First-principles data

With OFR2, we obtain for the CoLa₄Cl₅ (100) surface (space group C2/m) (film 16.0 angstroms in thickness) an electron affinity (EA) of 2.24 eV.
Calculations on the (001) surface of Ca3CrN3 (space group Cmcm) (10.0 Å film) with r2SCAN+rVV10 yield an electron affinity (EA) of 2.83 eV.
With DFT (PBEsol), we obtain for the Al₃Ga₂Sb₅ (100) surface (space group I-4m2) (film 4.3 angstroms in thickness) an electron affinity (EA) of 4.00 eV.
With DFT-LDA, we obtain for the Cd₂NaCsSb₂ (11-20) surface (space group P-3m1) (film 9.7 angstroms in thickness) an electron affinity (EA) of 3.16 eV.
With DFT-LDA, we obtain for an ultrathin sheet of AuPS₂ (remark: doubtful) an electron affinity (EA) of 4.31 eV.
With DFT (PBEsol), we obtain for the GeSiN₂O (010) surface (space group Cc) (film 5.6 angstroms in thickness) an electron affinity (EA) of 4.43 eV.
With r2SCAN+D3(BJ), we obtain for a sheet of HfPtS4 (space group C2/m) (1 layer) an electron affinity (EA) of 4.84 eV.
Calculations on the (010) surface of Mg2C3 (space group C2/m) (14.0 Å film) with HSE06 hybrid DFT yield an electron affinity (EA) of 2.10 eV.
Calculations on the (100) surface plane of calcium hexafluorotitanate (CaTiF₆) (space group C2/m) (film 4.1 angstroms in thickness) with r2SCAN meta-GGA yield an electron affinity (EA) of 4.34 eV.
With HISS+SOC, we obtain for a (110) film of MgSbSe2Br (about 11 Å thick (on the ordered crystal's own axes), with I for the outermost Br) an electron affinity (EA) of 4.02 eV.
Calculations on the (100) surface plane of zirconium titanate (ZrTiO₄) (space group P-42₁m) (film 11.8 angstroms in thickness) with OFR2 yield an electron affinity (EA) of 4.48 eV.
Calculations on the Ge₃Si (110) surface (space group I-42d) (H-capped slab of thickness 11.9 Å) with HISS yield an electron affinity (EA) of 3.10 eV.
Calculations on the InSnAgSe₃ (010) surface (space group Cmcm) (film 13.4 angstroms in thickness) with r2SCAN+rVV10 yield an electron affinity (EA) of 3.96 eV.
Calculations on the Ga₆SbAs₅ (10-10) surface (space group P31m) (film 12.1 angstroms in thickness) with HSE06@PBE yield an electron affinity (EA) of 3.64 eV.
Calculations on the Ga₅PAs₃Sb (010) surface (space group Imm2) (film 8.1 angstroms in thickness) with r2SCAN+D3(BJ) yield an electron affinity (EA) of 3.93 eV.
With DFT-LDA, we obtain for the (10-10) surface plane of magnesium cyanamide (MgCN₂) (space group R-3m) (film 4.7 angstroms in thickness) an electron affinity (EA) of 4.02 eV.
Calculations on the (001) surface of Pb2CdS3 (space group Cmcm) (5.8 Å film) with DFT (PBEsol) yield an electron affinity (EA) of 3.33 eV.
Calculations on the Sr₂SiF₈ (001) surface (space group C2/m) (film 4.4 angstroms in thickness) with r2SCAN meta-GGA yield an electron affinity (EA) of 1.00 eV.
With BLYP, we obtain for the PbFCl-type BaFI (100) surface (film 6.9 angstroms in thickness) an electron affinity (EA) of 1.43 eV.
Calculations on the Zn₂Hg₂CdTe₅ (010) surface (space group R3m) (film 6.7 angstroms in thickness) with HSE06 hybrid DFT yield an electron affinity (EA) of 3.66 eV.
With MS-PBEl, we obtain for the Ga₃In₂P₄As (010) surface (space group Cm) (film 4.0 angstroms in thickness) an electron affinity (EA) of 3.46 eV.
With DFT (PBEsol), we obtain for a slab cut parallel to the (110) plane of Bi₃SbS₆ (thickness ≈ 8 Å, indices referred to the ordered cell, Te substituted for the outermost S) an electron affinity (EA) of 4.52 eV.
With SCAN+rVV10, we obtain for the (100) surface of GaAs (space group P42/mnm) (13.8 Å film) an electron affinity (EA) of 4.14 eV. Measurements on GaAs (F-43m) find an electron affinity of 4 eV (single crystal, (100) face, photoemission yield spectroscopy).
Calculations on the Ga₃InN₂Sb₂ (010) surface (space group Cm) (film 3.8 angstroms in thickness) with HSE06 hybrid DFT yield an electron affinity (EA) of 3.01 eV.
With SG4, we obtain for the GaHg₂CsSe₄ (001) surface (space group I222) (film 4.6 angstroms in thickness) an electron affinity (EA) of 3.06 eV.
With r2SCAN+D3(BJ)-ATM, we obtain for the Al₃InAs₂Sb₂ (11-20) surface (space group R3m) (film 4.3 angstroms in thickness) an electron affinity (EA) of 3.63 eV.
With HSEsol, we obtain for the (110) surface of FrZnI3 (space group Cmc21) (14.5 Å film) an electron affinity (EA) of 2.14 eV.
With r2SCAN+D4, we obtain for the ZnCd₄S₄Se (11-20) surface (space group R3m) (film 4.1 angstroms in thickness) an electron affinity (EA) of 3.66 eV.
Calculations on the HgCd₄SeTe₄ (100) surface (space group Imm2) (film 4.5 angstroms in thickness) with HSE06 hybrid DFT yield an electron affinity (EA) of 3.32 eV.
With PBE0@PBE, we obtain for the K₂RbCl₃ (010) surface (space group Immm) (film 9.5 angstroms in thickness) an electron affinity (EA) of 0.70 eV.
With r2SCAN meta-GGA, we obtain for the SnPdAg₂F₈ (110) surface (space group P-1) (film 3.7 angstroms in thickness) an electron affinity (EA) of 5.27 eV.
Calculations on the (010) surface of MgCd2STe2 (space group Cm) (6.6 Å film) with DFT (PBEsol) yield an electron affinity (EA) of 3.69 eV.